DFT results

hexagonal PtSn, neutral Sn-on-Pt antisite defect (Sn_Pt), 32-atom host supercell, Sn-rich regime
functional: SevenNet-l3i5 (machine-learned potential)
energy of formation: 0.62 eV

ordered InP0.5As0.5 [R3m], neutral As monovacancy (V_As) (site 2 of 2), 32-atom supercell, referenced to the pure elements
functional: PET-OMat-S (machine-learned potential)
energy of formation: 2.10 eV